Simulation summary

| Formula | Symmetry | System | Theory | Result |
|---|---|---|---|---|
| Co2Ni5Ga4Sb4 | C2/m | (001) surface | r2SCAN | adsorption energy of whole CH4 in r2SCAN -0.07 eV |
| cubic Y₂Sc₂C₃ | I2₁3, #199 | - | r²SCAN+rVV10 | formation energy -0.49 eV/atom |
| Cu4Ga | I4/m | - | r2SCAN | magnetic moment 0.00 μB/atom |
| tetragonal CuMg₂AlTe₄ | I-4, #82 | - | HSE06 | computed least direct gap 2.57 eV; computed band gap with spin-orbit coupling 2.34 eV |